DFT results

According to r2SCAN+rVV10, BaEuMgBi2 [Cmc21, No. 36] has a magnetisation of 0.46 T and a spin polarisation at Fermi level of 96 %.
At the r2SCAN+U level, Cs2Co3FeF12 [R-3m, No. 166] shows a magnetisation of 0.21 T and a spin polarisation at Fermi level of -100 %.
According to DFT-r2SCAN, Fe6Co [I4/mmm, No. 139] has a magnetisation of 2.54 T and a spin polarisation at Fermi level of -57 %.
According to DFT-r2SCAN, La10Sn3Ge3 [P-62m, No. 189] has a magnetisation of 0.10 T and a spin polarisation at Fermi level of 10 %.
At the DFT-r2SCAN level, CaY2Ag [P4mm, No. 99] shows a magnetisation of 0.17 T and a spin polarisation at Fermi level of 37 %.
According to DFT-r2SCAN, MnCo3Ir12 [P4/mmm] has a magnetisation of 0.005 T and a spin polarisation at Fermi level of 13 %.
According to r2SCAN+rVV10, Ca5AgCl12 [C2/m, No. 12] has a magnetisation of 0.024 T.
At the DFT-r2SCAN level, MnRh2Al3 [P4/mmm, No. 123] shows a magnetisation of 0.38 T and a spin polarisation at Fermi level of 11 %.